First-principles data

Formula; Space group; Functional; Result; experiment
Mo4SrBa3O16; #1; r²SCAN+U; "calculated density 4.86 g/cc; energy relative to the most stable decomposition products 5 meV per atom"; -
Nb2AuSe6; #12; r²SCAN+rVV10; "calculated density 6.98 g/cc; energy relative to the most stable decomposition products 20 meV per atom; E_coh per atom 4.42 eV/atom; N(E_F) 0.34 per eV per atom"; -
Sc2SbS; #62; r2SCAN; "calculated density 4.58 g/cc; energy relative to the most stable decomposition products -10 meV per atom; E_coh per atom 5.01 eV/atom; N(E_F) 0.36 per eV per atom"; -
Sc2Pt3Si2; Pbam; r2SCAN; "calculated density 10.82 g/cc; energy relative to the most stable decomposition products -35 meV per atom; E_coh per atom 6.19 eV/atom; N(E_F) 0.17 per eV per atom"; -
Hf7N8; #2; r2SCAN; "calculated density 12.39 g/cc; energy relative to the most stable decomposition products -5 meV per atom; E_coh per atom 7.43 eV/atom; N(E_F) 0.20 per eV per atom"; -
Ta2AsO6F; #74; r2SCAN; "calculated density 6.62 g/cc; energy relative to the most stable decomposition products 315 meV per atom; E_coh per atom 6.03 eV/atom"; -
SnAl2Ga3Y3O14; #150; r2SCAN; "calculated density 5.19 g/cc; energy relative to the most stable decomposition products 73 meV per atom; E_coh per atom 5.96 eV/atom"; -
Zn9Pd4; #121; r2SCAN; "calculated density 9.05 g/cc; energy relative to the most stable decomposition products 56 meV per atom; E_coh per atom 2.65 eV/atom; N(E_F) 0.35 per eV per atom"; -
alpha-iron; -; r2SCAN; "calculated density 7.90 g/cc; energy relative to the most stable decomposition products 0 meV per atom; E_coh per atom 4.66 eV/atom; N(E_F) 0.73 per eV per atom"; density = 7.87 g/cm³ (α), cohesive energy = 4.28 eV per atom
BiSc2Se; #187; r2SCAN; "calculated density 6.49 g/cc; energy relative to the most stable decomposition products 64 meV per atom; E_coh per atom 4.49 eV/atom; N(E_F) 0.50 per eV per atom"; -
Y4CoGa3; Pmm2; r2SCAN; "calculated density 5.59 g/cc; energy relative to the most stable decomposition products 69 meV per atom; E_coh per atom 4.26 eV/atom; N(E_F) 0.64 per eV per atom"; -
MgBi4S7; #8; r²SCAN+rVV10; "calculated density 6.11 g/cc; energy relative to the most stable decomposition products 18 meV per atom; E_coh per atom 3.44 eV/atom"; -
Ni2Sb3; #194; r2SCAN; "calculated density 8.09 g/cc; energy relative to the most stable decomposition products 67 meV per atom; E_coh per atom 3.54 eV/atom; N(E_F) 0.40 per eV per atom"; -
SnAlPd14; #123; r2SCAN; "calculated density 11.25 g/cc; energy relative to the most stable decomposition products 20 meV per atom; E_coh per atom 4.31 eV/atom; N(E_F) 0.87 per eV per atom"; -
Ga2Ca2GeO7; #4; r2SCAN; "calculated density 4.16 g/cc; energy relative to the most stable decomposition products 23 meV per atom; E_coh per atom 5.29 eV/atom"; -
CuGd3O6; #65; r²SCAN+U; "calculated density 7.35 g/cc; energy relative to the most stable decomposition products 70 meV per atom"; -
Bi2La3Se; #71; r2SCAN; "calculated density 7.41 g/cc; energy relative to the most stable decomposition products 18 meV per atom; E_coh per atom 4.76 eV/atom; N(E_F) 0.37 per eV per atom"; -
Cd2HgMgS4; #121; r2SCAN; "calculated density 4.83 g/cc; energy relative to the most stable decomposition products 20 meV per atom; E_coh per atom 2.88 eV/atom"; -
CrMnLi2O4; #15; r2SCAN; "calculated density 4.32 g/cc; energy relative to the most stable decomposition products 20 meV per atom; E_coh per atom 4.95 eV/atom"; -
Ge3TeSe2; #156; optB86b-vdW; "calculated density 5.73 g/cc; energy relative to the most stable decomposition products 8 meV per atom"; -
PtPd5Mg4P6; #71; r2SCAN; "calculated density 6.43 g/cc; energy relative to the most stable decomposition products 159 meV per atom; E_coh per atom 3.89 eV/atom; N(E_F) 0.31 per eV per atom"; -
HfCa6O8; #225; r2SCAN; "calculated density 4.20 g/cc; energy relative to the most stable decomposition products 12 meV per atom; E_coh per atom 6.12 eV/atom"; -
vanadium monoxide (VO); #59; r2SCAN; "calculated density 5.72 g/cc; energy relative to the most stable decomposition products 35 meV per atom; E_coh per atom 5.98 eV/atom"; "VO (Fm-3m): cohesive energy = 1195 kJ/mol (heats of formation); VO (rock-salt, Fm-3m): density = 5.758 g/cm³ (287 K)"
Ga3RuZr2; #194; r2SCAN; "calculated density 8.17 g/cc; energy relative to the most stable decomposition products 26 meV per atom; E_coh per atom 5.02 eV/atom; N(E_F) 0.53 per eV per atom"; -